Computed values

Calculations on LuLaC₂ in R3̄m with r2SCAN meta-GGA yield an electronic DOS in a window of about ±0.2 eV centered on the Fermi energy of 1.209 states/eV per atom, a ħω_p (directional average) of 4.844 eV, an unscreened plasma energy in the basal plane of 4.728 eV, a bare c-axis plasma frequency ωp,c of 5.069 eV, a direction-averaged ρλ of 8.091 10⁻¹⁶ Ω m² and a basal-plane resistivity scaling figure of merit (ρ0λ) of 8.556 10⁻¹⁶ Ω m².
Calculations on In₄N₃Sb in R3m with AM05 yield an electronic DOS in a window of about ±0.2 eV centered on the Fermi energy of 0.194 states/eV per atom.